Simulation summary

Co3CdN [Pm-3m] by PBEsol+DMFT => calculated band gap 0.0 eV
Y2PdGa [P4/mmm] by HISS => calculated band gap 0.0 eV